First-principles data

DFT (LDA) gives NiCu4 in C2/m (+1% biaxial strain in the (100) plane) a density of states within about 0.2 eV of the Fermi level of 0.432 states/eV per atom, an energy relative to the unstrained cell of 1.828 meV/atom and a mean in-plane stress, positive in tension of 2.824 GPa.

DFT (LDA) gives diamond cubic tin a density of states within about 0.2 eV of the Fermi level of 0.105 states/eV per atom.

vdW-DF-cx gives AgIn2 in R3m a density of states within about 0.2 eV of the Fermi level of 0.395 states/eV per atom and a mean Fermi velocity of 9.601 10⁵ m/s.

DFT-PBEsol predicts that beta-nickel monoaluminide (+1% uniaxial strain along [111]) has a density of states within about 0.2 eV of the Fermi level of 0.408 states/eV per atom, a mean Fermi velocity of 7.443 10⁵ m/s, an energy relative to the unstrained cell of 1.043 meV/atom and a uniaxial stress, positive in tension of 2.945 GPa.

DFT-PBEsol predicts that Al₆MoTi in No. 123 (-1.2% biaxial strain in the (001) plane) has a density of states within about 0.2 eV of the Fermi level of 0.336 states/eV per atom, an energy relative to the unstrained cell of 4.608 meV/atom and a mean in-plane stress, positive in tension of -3.961 GPa.

DFT-PBEsol gives ZrOTe in No. 119 (remark: doubtful) a density of states within about 0.2 eV of the Fermi level of 0.186 states/eV per atom.

DFT-PBEsol predicts that beta-lithium aluminide in No. 227 (at 5 GPa) has a density of states within about 0.2 eV of the Fermi level of 0.169 states/eV per atom and a mean Fermi velocity of 5.421 10⁵ m/s.

DFT (LDA) predicts that a 2D slab of HfSeTe (+1.2% biaxial strain in its plane) has a density of states within about 0.2 eV of the Fermi level of 0.147 states/eV per atom.